Calculated properties

| formula | system | functional | remark | smallest bond length d(Ta–N) [Å] | largest bond length d(Ta–N) [Å] | distance from Ta to the nearest O atom of the adsorbate [Å] | length of the longest tantalum–oxygen bond to the adsorbed species [Å] |
|---|---|---|---|---|---|---|---|
| bare θ-TaN(0001), ending in Ta | surface Ta atom (bonded to 3 N, and to 2 O of the adsorbate; level with the adsorbate-free surface's top heavy atom) beside reacted hexafluoroacetylacetone (enol) (split into C5HF6O2 (on Ta) and H (on Ta)), 1.12 nm⁻² coverage | r2SCAN+rVV10 | the surface is metastable, as it has a lower form; other products may be lower | 2.21 | 2.26 | 2.11 | 2.12 |